Calculated properties

Calculations on tetragonal Pd29Se4 (P-42m) with r²SCAN yield a bulk elastic modulus of 97 GPa.
With r2SCAN+rVV10, we obtain for monoclinic BiNb2S4(001) (C2/m) a work function Φ of 6.09 eV.
With HSE06, we obtain for tetragonal Na7TlCl8 (P4/mmm) a computed E_gap of 3.24 eV.
Calculations on rhombohedral Hf32CuC28S8 (R3m) with PBEsol yield a magnetization M of 0.00 μ_B/atom.
Calculations on orthorhombic MnP4O11 (Cmme) with r2SCAN+U+rVV10 (remark: the magnetic order is undecided) yield a magnetization M of 0.31 μ_B/atom.
With r2SCAN+DMFT at 600 K, paramagnetic, we obtain for orthorhombic CuV2O6 (Cmce) (double counting: following, kelvin: 600) a largest long-lived local moment along one axis in paramagnetic DMFT of 0.81 μ_B and a largest DMFT instantaneous on-site magnetic moment (z component) of 0.92 μ_B.
With r²SCAN, we obtain for cubic Sc3Al5O12 (Ia-3d) a ρ of 3.86 g/cm3, an energy above the convex hull of competing phases of 27 meV per atom and a cohesive energy of 6.69 eV/atom.
With r²SCAN, we obtain for tetragonal Cd2(SO4)S(001) (I-42d) a surface energy of 0.32 J/m^2.
With r²SCAN, we obtain for the (100) surface of ZrTaCo4 (F-43m) a surface energy of 2.58 J/m^2.
With r2SCAN+rVV10, we obtain for NiSnF8 (P-1) a ρ of 4.53 g/cm3, an energy above the convex hull of competing phases of 30 meV per atom and a cohesive energy of 3.66 eV/atom.
Calculations on the (001) surface of triclinic Cu3O2(O2) (P-1) with r2SCAN+U+rVV10 yield a VBM depth below vacuum of 5.00 eV.
With r2SCAN+rVV10, we obtain for monoclinic IrIn31Sb32 (Cm) a ΔE_f of -0.17 eV/atom.